DFT-PBEsol predicts that Ta2Mo4C3 [C2/m] (-1.6% (001) biaxial strain) has a volume per atom of 12.5 Å3/atom.
DFT-r2SCAN predicts that Ca2CoNi3 [C2/m] has a volume per atom of 15.4 Å3/atom.